Calculated properties

* VS2IBr in P-1, cell parameters taken from NbS2IBr: HSE06+D3 calculated band gap 2.10 eV
* Rb2ZrCl6 in R-3, ε_biax = +3.6% in the (11-20) plane: HSEsol (remark: doubtful: the cells may differ in a second way, such as a distortion that only some of them made, so their differences needn't come from the stated change) calculated band gap 4.83 eV
* CsK2Ag3Sb2 in R-3m, cell parameters taken from RbK2Ag3Sb2: r²SCAN-L calculated band gap 1.24 eV
* BaLaCoSe4 in I4mm: PBEsol+DMFT calculated band gap 0.00 eV
* SiC in Cmmm, (001) in-plane biaxial strain of +1.6%, no out-of-plane cell relaxation: SCAN+rVV10 calculated band gap 0.00 eV; vs measured: unstrained SiC (α (mainly 6H), P63mc): band gap 2.86 eV (298 K)
* AuPS2 in Pm: DD-r²SCANH calculated band gap 1.76 eV
* BeSe in P-3m1: rev-vdW-DF2 calculated band gap 2.89 eV; vs measured: BeSe (F-43m): band gap 4.2 eV
* RuNiAgAl2 in I4mm, +0.75% biaxial strain in the (001) plane: HSE06 calculated band gap 0.00 eV